Calculated properties

| crystal | symmetry | theory | result |
|---|---|---|---|
| hexagonal SnPa$_5$Sb$_3$ | P6$_3$/mcm, hexagonal | PBEsol, quasi-harmonic to first order | PBEsol coefficient of linear thermal expansion (CLTE) at room temperature, averaged over the three axes 8.8 ×10⁻⁶ K⁻¹; average α$_L$ (PBEsol, 300–1000 K) 9.5 ×10⁻⁶ K⁻¹; Grüneisen γ (PBEsol, 300 K) 1.66; thermal pressure coefficient αK_T at room temperature (PBEsol) 2.83 MPa/K |
| monoclinic Sn$_2$BF$_7$ | C2/c, monoclinic | r²SCAN | frequency of the highest optical mode at q = 0 neglecting LO–TO splitting 1085 cm-1; Raman efficiency of the most intense line between 120 and 400 cm⁻¹ 41.8 10⁻⁹ per cm and steradian; total Raman scattering efficiency in the 120–400 cm⁻¹ range (excluding LO modes) 101.0 10⁻⁹ per cm and steradian; integrated intensity of the strongest Raman peak between 120 and 400 cm⁻¹ relative to the whole spectrum 25 % |
| rhombohedral NaYS$_2$ (sodium yttrium sulfide) | R-3m, rhombohedral | r²SCAN | static dielectric constant κ 12.2 |
| cubic GaAgCs$_2$F$_6$ | Fm-3m, cubic | r²SCAN | mass density 5.45 g/cm3; energy above the convex hull of competing phases -26 meV per atom; cohesive energy (E$_{coh}$) 3.93 eV/atom |